r2SCAN meta-GGA predicts that Ba2SrTi3O9 (space group Pmm2) (+1% uniaxial strain along [100]) has a V/N of 13 Å³/atom. DFT (PBEsol) gives Al2NP (space group R3m, #160) (+1.5% equibiaxial strain in (0001)) a wavenumber of the lowest-lying optical phonon at the Brillouin zone centre (negative if imaginary) of 148.7 cm⁻¹.